Calculated properties

Mg2Zn2Se3Te (space group Cm) / r²SCAN / mean bond length between the Mg site and its 4 nearest neighbours 2.595 Å
ordered Mg0.5Cd0.5SnSb0.5As1.5 (space group Cm, No. 8) / r²SCAN / mean bond length between the Mg site and its 4 nearest neighbours 2.645 Å
Ag2MgS3SeSn (space group Cm, No. 8) / r²SCAN / mean bond length between the Mg site and its 4 nearest neighbours 2.503 Å
ordered MgS0.25Se0.25Te0.5 (space group Cm, No. 8) / HSE / mean bond length between the Mg site and its 4 nearest neighbours 2.661 Å